Simulation summary

[PBEsol ΔSCF on r2SCAN+rVV10 geometries] surface-hydroxylated m-HfO₂(-111) (2.3 OH_t and 2.3 OH_br per nm²), C atom (in C16H41HfN4; bonded to 2 H, N and C; C-N 1.47 Å, C-C 1.52 Å; one of 5 alike) of reacted Hf(NEt2)4 (turned into C16H41HfN4 (with H from the slab, on O)), coverage 0.57 per nm² (remark: its lab check passed, but had no case like this; other products may be lower): EB(C 1s) (adsorbate-free surface E_vac = 0, calibrated to one experimental line) = 290.24 eV